## orthorhombic CaSiH (Cmcm)
DFT-r2SCAN results
ρ(300 K) for 8 nm × 8 nm wire from r2SCAN: 26.6 μΩ·cm

## trigonal LaTaSiO6 (P312)
DFT-r2SCAN results
calculated density: 6.49 g/cm³
energy relative to competing phases: 99 meV/atom
cohesive energy (E_coh): 6.99 eV per atom